At the PW91 level, orthorhombic W2CuAl5 (Cmmm, No. 65) (+1.6% biaxial strain in the (110) plane) shows a density of states within about 0.4 eV of the Fermi level of 0.181 states/eV per atom.

At the LDA level, trigonal TiTaNbC3 (11-20) (P3m1, No. 156) (film thickness 7.7 Å) shows a surface energy of 3.9 J/m2.

At the HSE06@PBE level, substitutional nitrogen on the oxygen site (N_O) (next to 2 Ge and 1 Si) in tetragonal ordered Ge0.5Si0.5O2 (P-42_1m, No. 113) (12.5% N doping) shows a calculated gap between filled and empty levels of 2.429 eV, a net spin moment of the cell of 1 μB and a largest spin moment on one atom of 0.287 μB.

At the optB88-vdW level, a neutral niobium antisite on the tantalum site (Nb_Ta) (site 1 of 2) in monoclinic ordered Ta0.75Nb0.25S2 (C2/m, No. 12) (24-atom supercell) shows a density of states within about 0.4 eV of the Fermi level of 0.466 states/eV per atom.

According to PBE, the (11-20) surface of VNbN2 (P3m1) (4.7 Å film) has a mean distance to the nearest neighbour of 1.898 Å, a distance between the film's outermost nuclei of 3.319 Å and a shortest distance between two atoms of 1.847 Å.

At the PW91 level, 1T-TiSSe (P3m1) shows a calculated band gap of 0.0 eV.

At the r²SCAN level, a neutral tellurium vacancy (V_Te) (next to 3 Ge and 3 Te) in rhombohedral GeSb2Te4 (R-3m, No. 166) (28-atom supercell) shows a mean outward shift of the defect site's first shell of neighbours of -0.011 Å and a largest shift of a host atom of 0.249 Å.

At the LDA level, rock salt SrS (Fm-3m, No. 225) shows a formation energy of -2.5 eV/atom. In experiments on it, the formation enthalpy is -473 kJ/mol (298 K).

According to PBEsol, trigonal Ge2SiC (P3m1, No. 156) has a density of states within about 0.2 eV of the Fermi level of 0.202 states/eV per atom.

At the PW91 level, a (0001) film of Mn3Ir (about 8 Å thick, with Al for the outermost Mn) shows a work function of 4.5 eV.

At the PBE+D3(BJ) level, a two-dimensional crystal of trigonal ordered GaTe0.5Se0.5 (P3m1, No. 156) (1L nanosheet) shows a cleavage energy of 0.3 J/m2.

At the PBEsol level, tetragonal MnFeNi (I4mm, No. 107) (remark: doubtful) shows a formation energy of 0.0 eV/atom.

At the r²SCAN level, the (110) surface of Y2PtZn (P4/mmm) (7.5 Å film) shows a surface energy of 1.2 J/m2.

At the PBEsol level, orthorhombic BaSi2 (Fddd, No. 70) shows a lattice constant a of 6.513 Å, a lattice constant b of 6.511 Å, a lattice constant c of 14.08 Å, a density of 4.303 g/cm³, a mean distance to the nearest neighbour of 2.657 Å and a mean distance from Si to its 3 nearest neighbours of 2.505 Å. When BaSi2 (orthorhombic BaSi2 type, Pnma) is measured, the density is 3.54 g/cm³.

At the LAK level, InSb (110) (film thickness 11.5 Å) (remark: doubtful: it includes the strain energy of another functional's geometry) shows a surface energy of 0.4 J/m2.

According to MACE-MPA-0 (machine-learned potential), rhombohedral MgGa2O4 (R3m, No. 160) has a formation energy of -2.3 eV/atom.